tetragonal ordered Cd<sub>0.5</sub>Zn<sub>0.5</sub>S (space group P-4m2), calculated at 300 K by r2SCAN -> frequency at which the normalised accumulated lattice thermal conductivity for 100 nm crystallites reaches 50% 58 cm^-1, frequency at which the normalised accumulated lattice thermal conductivity for 100 nm crystallites reaches 90% 123 cm^-1
half-Heusler ErPdSb by r2SCAN -> rms vibrational amplitude of erbium along a single axis at T = 298 K 0.075 angstrom, rms vibrational amplitude of palladium along a single axis at T = 298 K 0.084 angstrom, rms vibrational amplitude of antimony along a single axis at T = 298 K 0.073 angstrom
orthorhombic CuInHfS<sub>4</sub> (space group Imma), calculated at 300 K by r2SCAN -> lattice thermal conductivity 3.5 W/m-K, lattice thermal conductivity without isotope scattering 3.5 W/m-K, lattice thermal conductivity at a grain size of 100 nm 1.9 W/m-K, lattice thermal diffusivity 1.9 mm²/s, C<sub>V</sub> 1.85 MJ/(m³ K), specific-heat-weighted anharmonic phonon linewidth in percent of frequency 3.5
Ruddlesden–Popper Na<sub>2</sub>Gd<sub>2</sub>Ti<sub>3</sub>O<sub>10</sub> by HSE06 -> ion-clamped dielectric constant 4.28, optical refractive index 2.07, linear birefringence 0.113, normal-incidence reflectivity from ε<sub>∞</sub> 0.121, electronic part of the polarisability (α<sub>el</sub>) 25.5 Å³ per formula unit